Computed values

| Compound | Space group | System | Theory | Remark | A_iso(¹⁹⁵Pt) [MHz] |
|---|---|---|---|---|---|
| 3C-SiC | F-43m, #216 | Pt_Si, 3C polytype, charge +1, spin 1/2, about C1 symmetry, nucleus: Pt with 4 C at 2.01 to 2.03 Å, part of the defect and with the most spin | hybrid DFT (HSE06) | transition-metal guests' couplings missed their lab check; much of the isotropic part may be the PAW potential's error; the orbital term is left out, and may be large | -575 |